Calculated properties

When AuCuSn2 (Pmma) is calculated with DFT (PBEsol), the longest distance from Au to its first shell of neighbours is 2.904 Å.
We ran DFT (PBE) on AuCuSn8 (C222) (+1% biaxial strain in the (001) plane) and found that its longest distance from Au to its first shell of neighbours is 2.957 Å.